Formula & Space group & Case & Theory & Result \\
\hline
NbVO4 & P-421m, tetragonal & double counting: following, bands: r2scan, kelvin: 600, wavelength: 633 & r2SCAN+DMFT at 600 K with no U on the anions & DMFT-calculated reflectivity R at λ = 633 nm 20 %; α(633 nm) from DMFT 7.4 per μm \\
Ni3GeO6 & R-3, rhombohedral & double counting: following, bands: r2scan, kelvin: 600, wavelength: 633 & r2SCAN+DMFT at 600 K with no U on the anions & DMFT-calculated reflectivity R at λ = 633 nm 26 %; α(633 nm) from DMFT 24.5 per μm; photon energy at α = 5 × 10⁴ cm⁻¹ for an insulator in DMFT 1.1 eV; DMFT solar absorptance of a 200 nm film 80 % \\
double perovskite Tl2NiMnO6 & - & double counting: following, bands: r2scan, kelvin: 600, wavelength: 633 & r2SCAN+DMFT at 600 K with no U on the anions & DMFT-calculated reflectivity R at λ = 633 nm 31 %; α(633 nm) from DMFT 14.6 per μm; photon energy at α = 5 × 10⁴ cm⁻¹ for an insulator in DMFT 1.4 eV; α_sol (200 nm insulator film, DMFT) 72 % \\
Co2AlRh3Se2S6 & R-3m, rhombohedral & double counting: following, bands: r2scan, kelvin: 600, wavelength: 633 & r2SCAN+DMFT at 600 K with no U on the anions & DMFT-calculated reflectivity R at λ = 633 nm 38 %; α(633 nm) from DMFT 26.6 per μm; photon energy at α = 5 × 10⁴ cm⁻¹ for an insulator in DMFT 1.1 eV; α_sol (200 nm insulator film, DMFT) 84 % \\
V2WO6 & P321, trigonal & double counting: following, bands: r2scan, kelvin: 600, wavelength: 633 & r2SCAN+DMFT at 600 K with no U on the anions & DMFT-calculated reflectivity R at λ = 633 nm 20 %; α(633 nm) from DMFT 8.6 per μm; photon energy at α = 5 × 10⁴ cm⁻¹ for an insulator in DMFT 0.7 eV; DMFT solar absorptance of a 200 nm film 81 % \\
nickel sesquioxide & Fddd, orthorhombic & double counting: following, bands: r2scan, kelvin: 600, wavelength: 633 & r2SCAN+DMFT at 600 K with no U on the anions & DMFT-calculated reflectivity R at λ = 633 nm 32 %; α(633 nm) from DMFT 27.1 per μm; photon energy at α = 5 × 10⁴ cm⁻¹ for an insulator in DMFT 0.6 eV; DMFT solar absorptance of a 200 nm film 97 % \\
Ni3MnO6 & R3 & double counting: following, bands: r2scan, kelvin: 600, wavelength: 633 & r2SCAN+DMFT at 600 K with no U on the anions & DMFT-calculated reflectivity R at λ = 633 nm 30 %; α(633 nm) from DMFT 24.6 per μm; photon energy at α = 5 × 10⁴ cm⁻¹ for an insulator in DMFT 0.7 eV; DMFT solar absorptance of a 200 nm film 93 % \\
Ti2Nb4V4O11 & C2/m, monoclinic & double counting: following, bands: r2scan, kelvin: 600, wavelength: 633 & r2SCAN+DMFT at 600 K with no U on the anions & DMFT-calculated reflectivity R at λ = 633 nm 38 %; α(633 nm) from DMFT 28.9 per μm; photon energy at α = 5 × 10⁴ cm⁻¹ for an insulator in DMFT 1.1 eV; α_sol (200 nm insulator film, DMFT) 85 % \\